Computed values

Task: estimate the HSE06 result for BaV₂PdO₈ (P3̄) ((112̄0) plane strained biaxially by +2%).
Answer: computed smallest direct gap 3.424 eV